With PBE0@PBE, we obtain for N substituting for O (site 1 of 4) in GeSiO4 [P21] (1 in 16) a calculated occupied-unoccupied gap of 3.848 eV, a total spin magnetic moment of the cell of 1 μB and a maximum site-projected spin moment of 0.296 μB.

Calculations on AlGa3P4 [#38] with GFN1-xTB (tight binding) yield a volume of 22 Å³/atom.